Calculated properties

the elementary step MoO$_{2}$Br$_{2}$* → MoOBr$_{2}$* + O* on the Si termination of Mo$_{3}$Si(110) at 17.7 nm⁻² Mo precoverage (1.35 nm² cell) was studied in RPBE//rev-vdW-DF2 (remark: the barrier may be too high, as the path starts above the reactants' lowest state; the clean surface's value is doubtful), where its ΔE$_{a}$,app (covered − clean), with gas-phase reference states equals -4.50 eV. the reaction Ru(Me-amd)2(CO)2* → Ru(CH3NC(CH3)NCH2)(Me-amd)(CO)2* + H* on Ru(0001) precovered with 23.9 B per nm² (1.59 nm² cell, Me-amd: N,N'-dimethylacetamidinate) was studied in RPBE//rev-vdW-DF2 (remark: the saddle has no imaginary mode on a rigid slab; the surface itself rearranges; the search may have missed a lower arrangement of the layer; the clean surface was searched harder than the layer; it binds differently on the clean surface), where its ΔE$_{a}$,app (covered − clean), with gas-phase reference states equals 0.71 eV. the reaction MoOF4* → MoOF3* + F* on Mo(110) precovered with 23.2 B per nm² (1.12 nm² cell) was studied in optB88-vdW//rev-vdW-DF2 (remark: the same calculation in rev-vdW-DF2 missed its lab check on clean surfaces' barriers; DFT didn't follow the whole path; it binds differently on the clean surface), where its ΔE$_{a}$,app (covered − clean), with gas-phase reference states equals 2.99 eV. Within optB88-vdW//rev-vdW-DF2, the reaction Al(CH3)2Cl* → Al(CH3)2* + Cl* on Al/Ni-terminated NiAl(110) precovered with 1.2 iPr-amd per nm² (1.64 nm² cell, iPr-amd: N,N'-diisopropylacetamidinate) (remark: the same calculation in rev-vdW-DF2 missed its lab check on clean surfaces' barriers; the clean surface's cell may differ in width) is found to have a ΔE$_{a}$,app (covered − clean), with gas-phase reference states of 0.45 eV. the reaction Rh(acac)(cod)* → Rh(acac)* + cod* on Rh(211) precovered with 11.2 B per nm² (1.78 nm² cell, acac: acetylacetonate, cod: 1,5-cyclooctadiene) was studied in optB88-vdW//rev-vdW-DF2 (remark: the same calculation in rev-vdW-DF2 missed its lab check on clean surfaces' barriers; the barrier may be far too high, as the path may not begin at the reactant's lowest pose; the clean surface was searched harder than the layer; DFT didn't follow the whole path; it binds differently on the clean surface), where its ΔE$_{a}$,app (covered − clean), with gas-phase reference states equals 0.72 eV. Within r2SCAN+rVV10//rev-vdW-DF2, the reaction CoH(PF$_{3}$)$_{4}$* → CoH(PF$_{3}$)$_{3}$* + PF$_{3}$* on Co/Si-terminated CoSi(100) precovered with 3.8 I per nm² (1.56 nm² cell) (remark: the same calculation in rev-vdW-DF2 missed its lab check on clean surfaces' barriers; the search may have missed a lower arrangement of the layer; the slab's lower magnetic state isn't used; the clean surface's value is doubtful) is found to have a ΔE$_{a}$,app (covered − clean), with gas-phase reference states of 1.04 eV. H$_{2}$* → 2 H* on the (10$\bar{1}$2) facet of TaSi$_{2}$, Si-terminated and precovered with 11.8 Si per nm² (1.53 nm² cell) was studied in r2SCAN+rVV10//rev-vdW-DF2 (remark: the same calculation in rev-vdW-DF2 missed its lab check on clean surfaces' barriers; the clean surface's value is doubtful; it binds differently on the clean surface), where its ΔE$_{a}$,app (covered − clean), with gas-phase reference states equals -0.03 eV. the loss of one F atom from adsorbed IrF$_{6}$ to the Ir(111) surface, leaving IrF$_{5}$* and F*, at a boron precoverage of 21.3 atoms per nm² (1.03 nm² cell) was studied in RPBE//rev-vdW-DF2 (remark: the surface itself rearranges; the search may have missed a lower arrangement of the layer; it binds differently on the clean surface), where its ΔE$_{a}$,app (covered − clean), with gas-phase reference states equals -3.04 eV. Within optB88-vdW//rev-vdW-DF2, the reaction H2* → 2 H* on Al/Sc-terminated Al3Sc(111) precovered with 16.4 Al per nm² (1.16 nm² cell) (remark: the same calculation in rev-vdW-DF2 missed its lab check on clean surfaces' barriers; it binds differently on the clean surface) is found to have a ΔE$_{a}$,app (covered − clean), with gas-phase reference states of 0.59 eV. Within rev-vdW-DF2, the reaction Cu(dmap)2* → Cu(CH3N(CH3)CH2CH(CH2)O)(dmap)* + H* on Al-terminated θ-CuAl2(001) precovered with 1.6 dmap per nm² (1.83 nm² cell, dmap: 1-dimethylamino-2-propoxide) (remark: this method missed its lab check on clean surfaces' barriers; the surface itself rearranges; the layer rearranges into a higher form than its reference, and a lower one may exist; it binds differently on the clean surface) is found to have a ΔE$_{a}$,app (covered − clean), with gas-phase reference states of 1.55 eV. the reaction SiH4* → SiH3* + H* on Ru/Si-terminated CsCl-type RuSi(110) precovered with 13.4 O per nm² (0.97 nm² cell) was studied in RPBE//rev-vdW-DF2 (remark: the layer has a lower arrangement that the search missed; the surface itself rearranges; counts from the reactant's rearranged layer; the top may be too high, as its layer is in a higher form than the reactant's; may include a further rebuilding of the surface; DFT didn't follow the whole path; an earlier saddle may be higher; it binds differently on the clean surface), where its ΔE$_{a}$,app (covered − clean), with gas-phase reference states equals 1.65 eV.